Ir on the W site in monoclinic WP2 (on 1 of 12 sublattice sites) was studied in r2SCAN+SOC, where its electronic DOS in a window of about ±0.4 eV centered on the Fermi energy equals 0.274 states/eV per atom. Within LDA, the (1 0 0) surface of FePt2Ni in I-4m2, no. 119 (3.7 Å slab) is found to have a magnetic moment of 1.15 Bohr magnetons per atom. Within HSEsol, a neutral missing Sc atom in Sc2MoGa5 in I4mm, no. 107 (periodic cell with 32 atoms) is found to have an electronic DOS in a window of about ±0.4 eV centered on the Fermi energy of 0.272 states/eV per atom. A neutral missing Cu atom in Cu2TeBr6 in R-3, no. 148 (periodic cell with 36 atoms) was studied in r2SCAN+D3(BJ), where its average outward breathing displacement of the defect's nearest neighbours equals -0.009 Å and its maximum change in position of a host atom equals 0.118 Å. A neutral missing Mg atom in Mg2ZnGa9 in P4/mmm, no. 123 (vs. pure elements, 24 atoms/cell) was studied in PBEsol, where its formation energy equals 0.65 eV. Within PBEsol, a neutral missing Cu atom in SrCuInSe3 in P21/m, no. 11 (vs. pure elements, 24 atoms/cell) is found to have a formation energy of 0.52 eV. Within r2SCAN+SOC, a neutral Ga vacancy in Ti3Ga in Pm-3n (32-atom cell) is found to have an electronic DOS in a window of about ±0.4 eV centered on the Fermi energy of 1.267 states/eV per atom. Within PBEsol, a (110) film of CoFe (approx. thickness 8 Å, Ru instead of the outermost Fe) is found to have a mean nearest-neighbour distance of 2.389 Å, a distance between the outermost atomic planes of 6.269 Å and a substituent–host nearest-neighbor distance in the film of 2.437 Å. Within HSE12s, a (010) film of CaIr2B2 (about 9 Å thick, with Gd for the outermost Ca) is found to have a calculated VBM–CBM gap of 0.00 eV. A neutral missing Al atom in HAlSO5 in C2/c, no. 15 (periodic cell with 32 atoms) was studied in PBEsol, where its net spin magnetisation per cell equals 3 Bohr magnetons and its maximum site-projected spin moment equals 0.303 Bohr magnetons. Within HISS, the (11-20) surface of NaMgCuF6 in P312 (10.3 Å film) (remark: doubtful: the run may have ended in a false, metastable or unconverged electronic or spin state) is found to have a conduction band minimum below the vacuum level of 7.03 eV. Within HSE06, a neutral Si antisite on the Mg site in MgNiSi3 in I4mm, no. 107 (vs. pure elements, 25 atoms/cell) (remark: doubtful: it includes the strain energy of another functional's geometry) is found to have a formation energy of 1.49 eV.